compound & space group & system & theory & remark & result \\
\hline
magnesium telluride (MgTe) & F4̄3m & +1% uniaxial strain along [110] & GGA-PBEsol & - & min. optical phonon freq. at Γ (imag. as negative) 236.2 cm^-1; average κ_L at 300 K 11.29 W/m·K; average κ_L at 300 K (isotopically pure) 11.64 W/m·K \\
BiPb₂Sr & P4/mmm & -0.8% biaxial strain in the (110) plane & PET-OMat-S (machine-learned potential) & without LO-TO splitting & ω_max(Γ) 116 cm^-1 \\